DFT results

At the r2SCAN level, AlGaSTeSe in P1, #1 shows a conduction-band effective mass of 0.50 mₑ.
At the r2SCAN level, NiPt2Fe in P4/mmm, #123 shows an electronic DOS in a window of about ±0.4 eV centered on the Fermi energy of 0.638 states/eV per atom, a spin polarization around the Fermi energy of -57.32 % and a largest local spin magnetic moment μ_spin of 3.498 μ_B.
According to PBEsol, a neutral Zr-on-Se antisite (4-fold site) in ScZr4Se8 in R-3m (26-atom cell, from the pure elements) has a defect formation enthalpy ΔHf of 3.24 eV.
At the HSE06 level, the CoNaF3 (110) surface in Cmcm, #63 (5.7 Å slab) shows an average distance from each atom to its closest neighbor of 2.023 Å, a vertical distance between the film's topmost and bottommost nuclei of 4.999 Å and a smallest interatomic separation of 1.909 Å.
According to HSE06, the Sn2ZnBeAs4 (100) surface in I-4, #82 (5.7 Å slab) has a surface energy σ of 0.79 J m-2.
According to PBEsol, the (110) surface of Sc3HfCu2 in P4mm (6.7 Å film) has an average distance from each atom to its closest neighbor of 2.678 Å, a vertical distance between the film's topmost and bottommost nuclei of 4.514 Å and a smallest interatomic separation of 2.626 Å.
At the r2SCAN level, Cu2Pt3 in R-3m, #166 shows an a-axis lattice constant of 2.723 Å and a cell parameter along the c axis of 32.64 Å.
According to PET-MAD-S 1.6 (machine-learned potential), a neutral vacant Zr site (site 1 of 2) in InZr4C2Se in P-6m2, #187 (32-atom supercell, elemental reference states) has a defect formation enthalpy ΔHf of 4.28 eV.